Calculated properties

Sc2O2(SeO3) (space group P2_1/c, No. 14) by DFT (r2SCAN) -> F_vib(50 K) 69 meV/atom, F_vib(100 K) 68 meV/atom, F_vib(200 K) 60 meV/atom, F_vib(298 K) 44 meV/atom, F_vib(600 K) -39 meV/atom, F_vib(1000 K) -204 meV/atom
lithium barium iron nitride LiBa2Fe2N3 (space group C2/c, No. 15) by DFT (r2SCAN) -> F_vib(50 K) 53 meV/atom, F_vib(100 K) 50 meV/atom, F_vib(200 K) 36 meV/atom, F_vib(298 K) 14 meV/atom, F_vib(600 K) -93 meV/atom, F_vib(1000 K) -292 meV/atom
NiAlS2 (space group I212121) by DFT (r2SCAN) -> F_vib(50 K) 48 meV/atom, F_vib(100 K) 45 meV/atom, F_vib(200 K) 32 meV/atom, F_vib(298 K) 10 meV/atom, F_vib(600 K) -98 meV/atom, F_vib(1000 K) -298 meV/atom
scandium carbide Sc3C4 (space group P4/mnc, No. 128) by DFT (r2SCAN) -> F_vib(50 K) 82 meV/atom, F_vib(100 K) 82 meV/atom, F_vib(200 K) 75 meV/atom, F_vib(298 K) 62 meV/atom, F_vib(600 K) -11 meV/atom, F_vib(1000 K) -162 meV/atom
chalcopyrite Ga2AsP by DFT (r2SCAN) -> F_vib(50 K) 40 meV/atom, F_vib(100 K) 37 meV/atom, F_vib(200 K) 22 meV/atom, F_vib(298 K) -4 meV/atom, F_vib(600 K) -122 meV/atom, F_vib(1000 K) -338 meV/atom
BiIn2TaO8 (space group Cmmm) by DFT (r2SCAN) -> F_vib(50 K) 62 meV/atom, F_vib(100 K) 61 meV/atom, F_vib(200 K) 50 meV/atom, F_vib(298 K) 32 meV/atom, F_vib(600 K) -61 meV/atom, F_vib(1000 K) -239 meV/atom
Th3P4-type Th3Sb4 by r2SCAN+rVV10 -> F_vib(50 K) 19 meV/atom, F_vib(100 K) 12 meV/atom, F_vib(200 K) -16 meV/atom, F_vib(298 K) -56 meV/atom, F_vib(600 K) -222 meV/atom, F_vib(1000 K) -503 meV/atom
SrNi2(AsO4)2 (space group R-3, No. 148) by r2SCAN+U -> F_vib(50 K) 70 meV/atom, F_vib(100 K) 68 meV/atom, F_vib(200 K) 58 meV/atom, F_vib(298 K) 41 meV/atom, F_vib(600 K) -48 meV/atom, F_vib(1000 K) -220 meV/atom
Rb3(CO3)F (space group R-3c, No. 167) by DFT (r2SCAN) -> F_vib(50 K) 63 meV/atom, F_vib(100 K) 58 meV/atom, F_vib(200 K) 37 meV/atom, F_vib(298 K) 7 meV/atom, F_vib(600 K) -120 meV/atom, F_vib(1000 K) -342 meV/atom
mercury(II) orthoborate (Hg3(BO3)2) (space group R-3c, No. 167) by r2SCAN+rVV10 -> F_vib(50 K) 84 meV/atom, F_vib(100 K) 81 meV/atom, F_vib(200 K) 67 meV/atom, F_vib(298 K) 46 meV/atom, F_vib(600 K) -51 meV/atom, F_vib(1000 K) -230 meV/atom
zinc beryllium sulfide Zn4BeS5 (space group I-4m2, No. 119) by DFT (r2SCAN) -> F_vib(50 K) 45 meV/atom, F_vib(100 K) 43 meV/atom, F_vib(200 K) 29 meV/atom, F_vib(298 K) 6 meV/atom, F_vib(600 K) -104 meV/atom, F_vib(1000 K) -308 meV/atom
strontium zinc vanadium oxide SrZnV2O7 (space group P2_1/c, No. 14) by DFT (r2SCAN) -> F_vib(50 K) 70 meV/atom, F_vib(100 K) 68 meV/atom, F_vib(200 K) 57 meV/atom, F_vib(298 K) 39 meV/atom, F_vib(600 K) -52 meV/atom, F_vib(1000 K) -227 meV/atom
lanthanum scandium titanium oxide La2ScTiO6 (space group P2_1/c, No. 14) by r2SCAN+U -> F_vib(50 K) 57 meV/atom, F_vib(100 K) 55 meV/atom, F_vib(200 K) 45 meV/atom, F_vib(298 K) 27 meV/atom, F_vib(600 K) -67 meV/atom, F_vib(1000 K) -249 meV/atom
Cu2BeSiS4 (space group I-42m, No. 121) by DFT (r2SCAN) -> F_vib(50 K) 52 meV/atom, F_vib(100 K) 50 meV/atom, F_vib(200 K) 37 meV/atom, F_vib(298 K) 17 meV/atom, F_vib(600 K) -86 meV/atom, F_vib(1000 K) -279 meV/atom
potassium silver calcium bromide K2AgCaBr5 (space group Cmc2_1, No. 36) by r2SCAN+rVV10 -> F_vib(50 K) 17 meV/atom, F_vib(100 K) 8 meV/atom, F_vib(200 K) -24 meV/atom, F_vib(298 K) -67 meV/atom, F_vib(600 K) -245 meV/atom, F_vib(1000 K) -541 meV/atom
titanium molybdenum carbide TiMoC2 (space group R3m, No. 160) by DFT (r2SCAN) -> F_vib(50 K) 84 meV/atom, F_vib(100 K) 84 meV/atom, F_vib(200 K) 79 meV/atom, F_vib(298 K) 69 meV/atom, F_vib(600 K) 5 meV/atom, F_vib(1000 K) -133 meV/atom
potassium iron bromide KFeBr3 (space group Pnma, No. 62) by r2SCAN+U+rVV10 -> F_vib(50 K) 20 meV/atom, F_vib(100 K) 14 meV/atom, F_vib(200 K) -14 meV/atom, F_vib(298 K) -52 meV/atom, F_vib(600 K) -215 meV/atom, F_vib(1000 K) -492 meV/atom
lanthanum copper oxyselenide (LaCuOSe) (space group P4/nmm, No. 129) by DFT (r2SCAN) -> F_vib(50 K) 33 meV/atom, F_vib(100 K) 28 meV/atom, F_vib(200 K) 7 meV/atom, F_vib(298 K) -24 meV/atom, F_vib(600 K) -162 meV/atom, F_vib(1000 K) -404 meV/atom
gadolinium magnesium iridium oxide Gd2MgIrO6 (space group P2_1/c, No. 14) by DFT (r2SCAN) -> F_vib(50 K) 61 meV/atom, F_vib(100 K) 60 meV/atom, F_vib(200 K) 50 meV/atom, F_vib(298 K) 32 meV/atom, F_vib(600 K) -59 meV/atom, F_vib(1000 K) -237 meV/atom
calcium aluminum telluride CaAl4Te7 (space group Pmn2_1, No. 31) by r2SCAN+rVV10 -> F_vib(50 K) 29 meV/atom, F_vib(100 K) 23 meV/atom, F_vib(200 K) -2 meV/atom, F_vib(298 K) -37 meV/atom, F_vib(600 K) -187 meV/atom, F_vib(1000 K) -445 meV/atom
KNb(PO4)2 (space group C2/c, No. 15) by DFT (r2SCAN) -> F_vib(50 K) 87 meV/atom, F_vib(100 K) 86 meV/atom, F_vib(200 K) 76 meV/atom, F_vib(298 K) 61 meV/atom, F_vib(600 K) -19 meV/atom, F_vib(1000 K) -176 meV/atom
Ca3Ir(CN)3 (space group P6_3/m, No. 176) by DFT (r2SCAN) -> F_vib(50 K) 82 meV/atom, F_vib(100 K) 79 meV/atom, F_vib(200 K) 68 meV/atom, F_vib(298 K) 48 meV/atom, F_vib(600 K) -46 meV/atom, F_vib(1000 K) -223 meV/atom
barium zinc silicide BaZnSi (space group P6_3/mmc, No. 194) by DFT (r2SCAN) -> F_vib(50 K) 26 meV/atom, F_vib(100 K) 21 meV/atom, F_vib(200 K) -2 meV/atom, F_vib(298 K) -37 meV/atom, F_vib(600 K) -185 meV/atom, F_vib(1000 K) -442 meV/atom
magnesium cadmium oxide Mg3CdO4 (space group Pmmm, No. 47) by DFT (r2SCAN) -> F_vib(50 K) 62 meV/atom, F_vib(100 K) 61 meV/atom, F_vib(200 K) 54 meV/atom, F_vib(298 K) 39 meV/atom, F_vib(600 K) -44 meV/atom, F_vib(1000 K) -211 meV/atom
rock-salt potassium bromide (space group Fm-3m, No. 225) by r2SCAN+rVV10 -> F_vib(50 K) 16 meV/atom, F_vib(100 K) 8 meV/atom, F_vib(200 K) -22 meV/atom, F_vib(298 K) -65 meV/atom, F_vib(600 K) -240 meV/atom, F_vib(1000 K) -533 meV/atom
SrAu3Ge (space group P4/nmm) by DFT (r2SCAN) -> F_vib(50 K) 15 meV/atom, F_vib(100 K) 4 meV/atom, F_vib(200 K) -31 meV/atom, F_vib(298 K) -78 meV/atom, F_vib(600 K) -267 meV/atom, F_vib(1000 K) -577 meV/atom
Sr5(AsO4)3F (space group P63/m) by DFT (r2SCAN) -> F_vib(50 K) 62 meV/atom, F_vib(100 K) 60 meV/atom, F_vib(200 K) 47 meV/atom, F_vib(298 K) 26 meV/atom, F_vib(600 K) -75 meV/atom, F_vib(1000 K) -264 meV/atom
lithium tetrabromogallate (LiGaBr4) (space group P2_1/c, No. 14) by r2SCAN+rVV10 -> F_vib(50 K) 24 meV/atom, F_vib(100 K) 17 meV/atom, F_vib(200 K) -10 meV/atom, F_vib(298 K) -49 meV/atom, F_vib(600 K) -210 meV/atom, F_vib(1000 K) -482 meV/atom
Cu2MgSiSe3S (space group Cm, No. 8) by DFT (r2SCAN) -> F_vib(50 K) 36 meV/atom, F_vib(100 K) 32 meV/atom, F_vib(200 K) 13 meV/atom, F_vib(298 K) -16 meV/atom, F_vib(600 K) -146 meV/atom, F_vib(1000 K) -377 meV/atom
AgInGeSe4 (space group I-4, No. 82) by r2SCAN+rVV10 -> F_vib(50 K) 25 meV/atom, F_vib(100 K) 18 meV/atom, F_vib(200 K) -8 meV/atom, F_vib(298 K) -45 meV/atom, F_vib(600 K) -202 meV/atom, F_vib(1000 K) -469 meV/atom
platinum ruthenium oxide PtRu2O6 (space group P-3m1, No. 164) by DFT (r2SCAN) -> F_vib(50 K) 77 meV/atom, F_vib(100 K) 76 meV/atom, F_vib(200 K) 69 meV/atom, F_vib(298 K) 57 meV/atom, F_vib(600 K) -16 meV/atom, F_vib(1000 K) -167 meV/atom
Y2MgGeO6 (space group R-3) by DFT (r2SCAN) -> F_vib(50 K) 68 meV/atom, F_vib(100 K) 66 meV/atom, F_vib(200 K) 56 meV/atom, F_vib(298 K) 40 meV/atom, F_vib(600 K) -46 meV/atom, F_vib(1000 K) -216 meV/atom